Simulation summary

## MoGeSi (I4mm), (110)-oriented surface, film 11.5 angstroms in thickness
PBE+D2 results
DOS within ~0.2 eV of EF: 0.536 states/eV per atom

## RuNiGeSi (P21/m)
PBE results
DOS within ~0.2 eV of EF: 0.376 states/eV per atom

## CoNiB2 (C2/m), (100) surface, 7.2 Å film
PW91 results
DOS within ~0.2 eV of EF: 0.611 states/eV per atom

## Nb2GaC (P63/mmc), (10-10)-oriented surface, film 10.7 angstroms in thickness
LDA results
DOS within ~0.2 eV of EF: 0.543 states/eV per atom

## Co2NiSi6 (I4/mmm)
PBE results
DOS within ~0.2 eV of EF: 0.255 states/eV per atom

## CoSn2 (I4/mcm), (101)-oriented surface, film 10.2 angstroms in thickness
PBE results
DOS within ~0.2 eV of EF: 0.741 states/eV per atom

## NbWS4 (Cm), nanosheet, 1 ML
LDA results
DOS within ~0.2 eV of EF: 0.497 states/eV per atom

## NiAl4 (I4/m), (001)-oriented surface, film 5.8 angstroms in thickness
revPBE results
remark: doubtful
DOS within ~0.2 eV of EF: 0.484 states/eV per atom

## Hf2TiN3 (Immm), (001)-oriented surface, film 9.4 angstroms in thickness
PBEsol results
DOS within ~0.2 eV of EF: 0.479 states/eV per atom

## IrRhAl2 (P4/mmm), (110) surface, 10.5 Å film
PBEsol results
DOS within ~0.2 eV of EF: 0.373 states/eV per atom

## PaC2 (I4/mmm), (001)-oriented surface, film 9.1 angstroms in thickness
LDA results
DOS within ~0.2 eV of EF: 0.839 states/eV per atom

## TiCoCuAl (P4mm), (110)-oriented surface, film 9.9 angstroms in thickness
PBEsol results
DOS within ~0.2 eV of EF: 0.789 states/eV per atom